Simulation summary

compound, symmetry, case, method, remark, result, measured
low-density amorphous InGaZnO4 (5.53 g/cm³), -, "O atom (neighbours Ga at 1.80 Å (which has 4 O), Ga at 1.90 Å (4 O), Zn at 2.01 Å (5 O); 3.42 Å from the defect) at an O vacancy holding two H (charge 0; as two H on metals; the missing O was bonded to 4 In; nearest metals In at 2.1 Å, In at 2.3 Å, In at 2.3 Å, In at 2.5 Å and Zn at 3.5 Å)", LAK on r²SCAN geometries, such values missed their lab check; a learned potential made the glass; the structure isn't a minimum in HSE06, quadrupole coupling C_Q of ¹⁷O 4.83 MHz; field-gradient asymmetry η 0.69, -
Li_i in amorphous Si2N2O, -, Fermi level in the centre of the gap, DD-PBE0 on r²SCAN geometries, not checked against measurements; a learned potential made the glass; the guest binds to a flaw of the glass in some cells, most stable charge state 1 e, -
Si(CH3)3(OH)(a) → Si(CH3)2(OH)(a) + CH3(a) on the molybdenum (110) surface, -, -, RPBE//rev-vdW-DF2, not checked against measurements, reaction energy (each species adsorbed separately) -0.41 eV, -
isolated neutral K–Se atom pair, -, "ΔE = E_pair − ΣE_atom, lowest electronic state identified", scalar-relativistic PBE0, not checked against measurements, interaction energy (1.1 Å apart) 78.83 eV; interaction energy (1.2 Å apart) 51.94 eV; interaction energy (1.3 Å apart) 34.58 eV; interaction energy (1.4 Å apart) 23.42 eV; interaction energy (1.5 Å apart) 16.12 eV; interaction energy (1.6 Å apart) 11.00 eV, -
Cu3Au-type Pt3In, -, -, PBEsol + Boltzmann transport with electron-phonon scattering, the same calculation in r2SCAN missed its lab check on Hall coefficients for a constant mean free path, ordinary weak-field Hall coefficient at 295 K (negative if electron-like) 3.49 ×10⁻¹⁰ m³/C; phonon-limited Hall mobility at 295 K 18 cm²/(V s), -
6R-calcium disilicide, -, -, r²SCAN + SOC, not checked against measurements, ballistic conductance per area (across the (0001) plane) 0.100 ×10¹⁵ S/m²; ballistic conductance per area (across the (10-10) plane) 0.180 ×10¹⁵ S/m²; ballistic conductance per area (across the (11-20) plane) 0.179 ×10¹⁵ S/m²; ballistic conductance per area (across the (10-11) plane) 0.181 ×10¹⁵ S/m²; ballistic conductance per area (mean over all planes) 0.165 ×10¹⁵ S/m², -
amorphous oxide with a metal composition of In:Ga:Zn = 3:1:1, -, "O atom (bonded to 2 In and 2 Ga; 2.35 Å from the defect) at interstitial H (charge -1; as H on metal; nearest metals Ga at 1.7 Å, In at 1.8 Å, Zn at 2.7 Å, In at 3.2 Å and In at 3.3 Å)", HSE06 on r²SCAN geometries, such values missed their lab check; a learned potential made the glass; usually not the lowest form at this charge, quadrupole coupling C_Q of ¹⁷O 2.42 MHz, -
atomic oxygen adsorbed on iridium (111), -, -, rev-vdW-DF2, this method missed its lab check, formation energy (against H2O(g) and H2(g)) 0.44 eV, -
"unsupported MgO(110) film (NaCl structure, Fm-3m, 10 cation layers)", -, nothing adsorbed on either face, r²SCAN+rVV10, not checked against measurements, "mean cation Bader charge in cation layer 1 (counted from the surface, mean of both faces) 1.65 e; mean cation Bader charge in cation layer 2 (counted from the surface, mean of both faces) 1.66 e; mean cation Bader charge in cation layer 3 (counted from the surface, mean of both faces) 1.67 e; mean cation Bader charge in cation layer 4 (counted from the surface, mean of both faces) 1.67 e; mean cation Bader charge in cation layer 5 (counted from the surface, mean of both faces) 1.67 e", -
gaseous FeI2⁺, -, "sextet, cation of: iron diiodide", ωB97X-D3(BJ), a ground state's spin is unsure, Fe-I distance (center to ligand) 2.368 Å; I-Fe-I angle 137 degrees, -
B4 zinc(II) oxide, -, P-for-O substitution (P(O)), DD-RSH-CAM, this method missed its lab check on levels, zero phonon line (hole capture at charge -1) 2.75 eV; relaxation energy (hole capture at charge -1) 0.68 eV; mean phonon energy (hole capture at charge -1) 53 meV; lower bound on the Huang Rhys factor (hole capture at charge -1) 12.8; classical barrier to nonradiative capture (hole capture at charge -1) 1.56 eV; emission peak if radiative (hole capture at charge -1) 2.06 eV, -
bare Cu(111), -, "reaction CoCp2 → Co(C5H5)* + C5H5* (CoCp2 = bis(cyclopentadienyl)cobalt) at a full inhibitor layer of aniline (bound by aniline → C6H6N* + ½ H2; 5.4 per nm²), less one molecule per cell,, 1.48 nm² cell", optB88-vdW//r²SCAN+rVV10, "not checked against measurements; a surface atom is drawn up, over an unknown barrier; from a constrained structure, not a true saddle", "transition-state energy (relative to the separated reactants) 3.05 eV; activation barrier (from the adsorbed state) 4.01 eV; shift of the transition-state energy by the inhibitor (inhibited less uninhibited surface, each at its best site) 2.43 eV", -
oxidative addition of CH4 to Rh(acac)(CO) to form RhH(acac)(CH3)(CO) in the gas phase, -, acac: acetylacetonate, transition-state theory with Eckart tunneling on ωB97M-V//ωB97X-D3(BJ), "this method missed its lab check on rates; overstated, as the saddle lies below the reactants; may be far slower at low pressure", "log10 of the rate constant in cm³ molecule⁻¹ s⁻¹ (100 °C, high-pressure limit) -11.2; log10 of the rate constant in cm³ molecule⁻¹ s⁻¹ (200 °C, high-pressure limit) -11.5; log10 of the rate constant in cm³ molecule⁻¹ s⁻¹ (300 °C, high-pressure limit) -11.7; log10 of the rate constant in cm³ molecule⁻¹ s⁻¹ (400 °C, high-pressure limit) -11.9", -
amorphous oxide with a metal composition of In:Ga:Zn = 1:4:1, -, "O vacancy (charge +1; the missing O was bonded to 1 In, 2 Ga and 1 Zn; nearest metals Ga at 1.7 Å, Zn at 2.0 Å, Ga at 2.3 Å, In at 2.4 Å and Ga at 3.5 Å)", HSE, not checked against measurements; a learned potential made the glass, energy relative to the mean of the two neighbouring charge states (positive if this form is never stable) 0.62 eV, -
the aqueous cleavage of the Si-N bond of Si(OH)2-NH in the ring Si(OH)2NH(SiH2NH) (a cluster model of silicon nitride) by acid hydrolysis with H3O⁺, -, "3 further explicit waters, etchant at 1 mol/L, associative path", LC-ωPBE-D3(BJ)/SMD//B3LYP-D4, "this method missed its lab check; in ωB97M-V/SMD it lies below a neighboring minimum, so is no barrier from that side", "Gibbs energy of the second transition state relative to the separated reactants (Si-N breaks and H transfer, 25 °C) -29.5 kJ/mol", -
"HfCp(NMe2)3 adsorbed on Si(100)-(2×1), with one H on each dimer atom", -, "intact molecule, surface coverage 0.85 nm^-2", r²SCAN+rVV10, -, shortest nonbonded distance from adsorbate Hf to surface H 3.32 Å; largest change in Hf-C bond length on adsorption -0.050 Å; largest change in Hf-N bond length on adsorption 0.026 Å, -
amorphous indium-gallium oxide (3:1 In:Ga), -, "Ga atom (bonded to 4 O; 3.38 Å from the defect) at an O vacancy holding two H (charge +2; as one H on metal and a hydroxyl; the missing O was bonded to 1 In and 2 Ga; nearest metals Ga at 1.7 Å, Ga at 2.2 Å, In at 2.4 Å, In at 3.2 Å and Ga at 3.4 Å)", r²SCAN, such values missed their lab check; a learned potential made the glass; includes a lasting rearrangement of the glass, quadrupole coupling C_Q of ⁷¹Ga 22.4 MHz; field-gradient asymmetry η 0.58, -
CH2CHC adsorbate on a Sc/Si-terminated ScSi(010) slab (bulk axes c < a < b), -, -, RPBE//rev-vdW-DF2, the same calculation in rev-vdW-DF2 missed its lab check, formation energy (against CH4(g) and H2(g)) 4.17 eV, -
amorphous indium-zinc oxide (1:3 In:Zn), -, "Zn atom (bonded to 4 O; 3.45 Å from the defect) at an O vacancy (charge 0; the missing O was bonded to 1 In and 3 Zn; nearest metals Zn at 1.8 Å, Zn at 1.8 Å, Zn at 1.8 Å, In at 2.2 Å and Zn at 3.1 Å)", r²SCAN, such values missed their lab check; a learned potential made the glass; includes a lasting rearrangement of the glass, quadrupole coupling C_Q of ⁶⁷Zn -14.0 MHz; field-gradient asymmetry η 0.75, -
SiClI2* → SiI2* + Cl* on Ru/Si-terminated RuSi(110) with the CsCl structure, -, -, harmonic transition-state theory on rev-vdW-DF2, this method missed its lab check on barriers; the saddle is mainly another motion than the bond's breaking, "log10 of the forward rate constant in s⁻¹ (200 °C) 1.5; log10 of the forward rate constant in s⁻¹ (300 °C) 3.5; log10 of the forward rate constant in s⁻¹ (400 °C) 5.0; log10 of the backward rate constant in s⁻¹ (300 °C, per site at unit coverages) 10.1", -
amorphous oxide with a metal composition of In:Ga:Zn = 4:2:3, -, "O atom (of a hydroxyl; neighbours In at 2.11 Å (which has 6 O), In at 2.24 Å (6 O); H at 0.983 Å; 0.98 Å from the defect) at interstitial H (charge -1; as a hydroxyl; nearest metals In at 2.4 Å, In at 2.5 Å, Ga at 2.9 Å, Ga at 2.9 Å and In at 3.1 Å)", HSE06 ΔSCF on r²SCAN geometries, "a learned potential made the glass; it may ionize in a larger cell; metals trap two of the electrons, and in HSE06 such forms are almost never as stable as charge +1; includes a lasting rearrangement of the glass; without the cell's charged background, about 0.2 eV higher per unit of positive charge", core-level O 1s binding-energy shift (relative to its element's mean in the defect-free film) 0.59 eV, -
Cl at the coincidence interface of Cu(111) with Si-terminated 3C-SiC(111), -, "one solute atom per 0.72 nm², matched at 13:9 surface cells, rotated by 13.9°, SiC strained by -1.4% and -1.4%", GGA-PBEsol, "the same calculation in r2SCAN missed its lab check; an idealized interface, with no sites tried inside the SiC; the conductor would break within itself first", Rice-Wang change in the work of separation per solute atom (negative if embrittling) (solute on the Cu fracture surface) -2.24 eV, -
Ag (elemental silver), "Fm-3m, cubic", "pair of substitutional In and Rh atoms on the Ag sublattice, 108-site cell, d_pair = 2.74 Å, site-to-site distance 2.90 Å, 4 host neighbors in common", r²SCAN, this method missed its lab check on indium's pairs in Cu and Ag, binding energy (positive if they attract) 0.213 eV, -
"O-deficient, Mg-doped monoclinic HfO2 (P21/c), 3.12% of cation sites holding Mg and 1.56% of O sites empty for charge neutrality", -, "+1% biaxial strain relative to the polar phase's (001) plane, lowest-energy orientation for this phase, one Hf31MgO63 SQS cell", r²SCAN+rVV10, not checked against measurements, shortest edge of the pseudocubic cell 5.065 Å; middle edge of the pseudocubic cell 5.212 Å; longest edge of the pseudocubic cell 5.275 Å, -
hydrogen at an interstitial site near the junction of monoclinic-phase ZrO2(001) and amorphous SiO2, -, "6.3 Å into the amorphous SiO2 from interface 1, bonded to 1 O at charge +1, bonded to 1 Si at charge -1, Fermi level at the VBM of monoclinic ZrO2, against H2 molecules", HSE, one site in one model; not checked against measurements, formation energy (charge +1) -2.29 eV; formation energy (charge 0) 2.31 eV, -
PtSi (platinum silicide), "Pnma, orthorhombic", "(111)-oriented surface, outer planes as cut: Si/Pt/Si/Si at depths of 0.0/0.3/0.4/0.5 Å, axes: 5.7 × 3.6 × 6.0 Å", rev-vdW-DF2, not checked against measurements, work function 4.99 eV, PtSi (Pnma): work function = 4.97 eV
wurtzite GaN with Li on 2.08% of the cation sites and Ti on 4.17% of the cation sites, -, "stress-free, one quasi-random Ga45Ti2LiN48 cell, single domain", r²SCAN, the same calculation in r2SCAN+rVV10 missed its lab check, "piezoelectric constant d33 2.8 pm/V; piezoelectric constant d31 -1.4 pm/V; piezoelectric constant d15 -2.8 pm/V; piezoelectric constant d33,f of a clamped film (along c) 2.06 pm/V", -
gas-phase reaction Cd(OH) → Cd + OH, -, -, a collision-limit estimate on PBE0-D3(BJ), not checked against measurements, log10 of an upper bound on the high-pressure rate constant in s⁻¹ (200 °C) -0.5; log10 of an upper bound on the high-pressure rate constant in s⁻¹ (300 °C) 2.1; log10 of an upper bound on the high-pressure rate constant in s⁻¹ (400 °C) 4.0, -
"free-standing monolayer 1H-MoS2 with a 21.8°, S-S-bonded 5-7 tilt boundary and one adsorbed Ca atom", -, adatom at its binding site, r²SCAN+rVV10, -, Bader charge of Ca 1.52 e; shortest Ca-S distance 2.63 Å, -
gas-phase electron-impact dissociative ionization e + Si(SiH3)Cl3 → SiCl3⁺ + SiH3 + 2e, -, -, r²SCAN-D4//ωB97X-D3(BJ), not checked against measurements, thermochemical threshold energy at 0 K 11.01 eV, -
w-indium(III) nitride, -, "Mo-for-In substitution (Mo(In)), μ_Mo − μ_Mo(elemental) = -1.07 eV, μ_In − μ_In(elemental) = 0 eV", r²SCAN with HSE06 band edges, an unsure finite-size correction; not checked against measurements, formation energy with Fermi level at valence band top (charge +3) -3.01 eV; formation energy with Fermi level in mid gap -1.99 eV, -
isolated neutral Sb–Pt atom pair, -, "lowest state found, head-on (180° c.m. scattering), c.m. energies", scalar-relativistic MP2, "not checked against measurements; lacks spin-orbit coupling, which matters here", distance of closest approach (at 1 eV) 1.879 Å; distance of closest approach (at 3 eV) 1.823 Å; distance of closest approach (at 10 eV) 1.693 Å; distance of closest approach (at 30 eV) 1.512 Å; distance of closest approach (at 100 eV) 1.264 Å, -